Pt12Sn3Bi [P4/mmm] / r2SCAN / EFG tensor eigenvalue Vzz for Bi 12.4 ×10²¹ V/m² / quadrupole asymmetry parameter for bismuth 0.00 / size of the Bi NMR quadrupolar coupling CQ 126 MHz / highest nuclear quadrupole resonance frequency of bismuth 21.0 MHz
BaNiSi (barium nickel silicide) [No. 129] / r2SCAN+rVV10 / EFG tensor eigenvalue Vzz for Ba -10.2 ×10²¹ V/m² / quadrupole asymmetry parameter for barium 0.00 / size of the Ba NMR quadrupolar coupling CQ 58.1 MHz / highest nuclear quadrupole resonance frequency of barium 29.1 MHz / EFG tensor eigenvalue Vzz for Ni -0.51 ×10²¹ V/m² / quadrupole asymmetry parameter for nickel 0.00
CaYbBr₄ (calcium ytterbium bromide) [No. 65] / r2SCAN+rVV10 / EFG tensor eigenvalue Vzz for Ca -0.50 ×10²¹ V/m² / quadrupole asymmetry parameter for calcium 0.17 / size of the Ca NMR quadrupolar coupling CQ 0.497 MHz / highest nuclear quadrupole resonance frequency of calcium 0.106 MHz / EFG tensor eigenvalue Vzz for Yb -2.00 ×10²¹ V/m² / quadrupole asymmetry parameter for ytterbium 0.97
L10 PtZn / r2SCAN / EFG tensor eigenvalue Vzz for Zn 0.88 ×10²¹ V/m² / quadrupole asymmetry parameter for zinc 0.00 / size of the Zn NMR quadrupolar coupling CQ 2.59 MHz / highest nuclear quadrupole resonance frequency of zinc 0.778 MHz
BaGa2HfCl8 [P2/m] / r2SCAN+rVV10 / EFG tensor eigenvalue Vzz for Ba 9.00 ×10²¹ V/m² / quadrupole asymmetry parameter for barium 0.19 / size of the Ba NMR quadrupolar coupling CQ 51.4 MHz / highest nuclear quadrupole resonance frequency of barium 25.8 MHz / EFG tensor eigenvalue Vzz for Ga 3.67 ×10²¹ V/m² / quadrupole asymmetry parameter for gallium 0.58
Y3Cu2Sn4 [C2/m] / r2SCAN / EFG tensor eigenvalue Vzz for Cu 1.82 ×10²¹ V/m² / quadrupole asymmetry parameter for copper 0.92 / size of the Cu NMR quadrupolar coupling CQ 9.69 MHz / highest nuclear quadrupole resonance frequency of copper 5.48 MHz
Th₂RhB₁₀ (thorium rhodium boride) [No. 55] / r2SCAN / EFG tensor eigenvalue Vzz for Th 7.42 ×10²¹ V/m² / quadrupole asymmetry parameter for thorium 0.22 / size of the Th NMR quadrupolar coupling CQ 558 MHz / highest nuclear quadrupole resonance frequency of thorium 166 MHz / EFG tensor eigenvalue Vzz for Rh 1.58 ×10²¹ V/m² / quadrupole asymmetry parameter for rhodium 0.98
intermetallic La₂Au₄Ga₃Al [No. 115] / r2SCAN / EFG tensor eigenvalue Vzz for La 5.08 ×10²¹ V/m² / quadrupole asymmetry parameter for lanthanum 0.28 / size of the La NMR quadrupolar coupling CQ 25.3 MHz / highest nuclear quadrupole resonance frequency of lanthanum 5.38 MHz / EFG tensor eigenvalue Vzz for Al -1.24 ×10²¹ V/m² / quadrupole asymmetry parameter for aluminum 0.00
SrRh₄Si₃ (strontium rhodium silicide) [No. 123] / r2SCAN / EFG tensor eigenvalue Vzz for Sr -6.49 ×10²¹ V/m² / quadrupole asymmetry parameter for strontium 0.00 / size of the Sr NMR quadrupolar coupling CQ 47.9 MHz / highest nuclear quadrupole resonance frequency of strontium 7.98 MHz / EFG tensor eigenvalue Vzz for Rh -1.76 ×10²¹ V/m² / quadrupole asymmetry parameter for rhodium 0.09
BaPd4Ga4 [I4/m] / r2SCAN / EFG tensor eigenvalue Vzz for Ba 8.46 ×10²¹ V/m² / quadrupole asymmetry parameter for barium 0.00 / size of the Ba NMR quadrupolar coupling CQ 48.3 MHz / highest nuclear quadrupole resonance frequency of barium 24.1 MHz / EFG tensor eigenvalue Vzz for Pd 3.64 ×10²¹ V/m² / quadrupole asymmetry parameter for palladium 0.20
VBrF [No. 12] / r2SCAN+U+rVV10 / EFG tensor eigenvalue Vzz for Br -6.09 ×10²¹ V/m² / quadrupole asymmetry parameter for bromine 0.78 / size of the Br NMR quadrupolar coupling CQ 45.5 MHz / highest nuclear quadrupole resonance frequency of bromine 24.9 MHz / EFG tensor eigenvalue Vzz for F -5.94 ×10²¹ V/m² / quadrupole asymmetry parameter for fluorine 0.33
Pb8Zn(BO3)6 [R-3] / r2SCAN / EFG tensor eigenvalue Vzz for Zn -1.40 ×10²¹ V/m² / quadrupole asymmetry parameter for zinc 0.00 / size of the Zn NMR quadrupolar coupling CQ 4.14 MHz / highest nuclear quadrupole resonance frequency of zinc 1.24 MHz / EFG tensor eigenvalue Vzz for B 2.63 ×10²¹ V/m² / quadrupole asymmetry parameter for boron 0.00